DFT results

Co2ZnGe2 (Pmma) was studied in r²SCAN, where its net magnetization equals 0.00 μ_B/atom.
Ga2SeS2 (I41md) was studied in r2SCAN+rVV10, where its electron effective mass mn* (density of states) equals 1.3 mₑ, its effective density of states for electrons at T = 300 K equals 3.6e+19 cm⁻³, its energy separation to the next conduction band equals 0.15 eV, its effective mass of holes equals 2.1 mₑ, its m*_DOS,h equals 3.4 mₑ and its effective density of states in the valence band at 300 K equals 1.5e+20 cm⁻³.